We ran r²SCAN on an interstitial chlorine atom (Cl_i) in Ni2Al3 intermetallic (P-3m1) (stablest site, Cl surrounded by 4 Al atoms, host Ni shifted off lattice sites) (remark: rough, from a coarse k-mesh) and found that its relaxation volume is 15.6 Å3.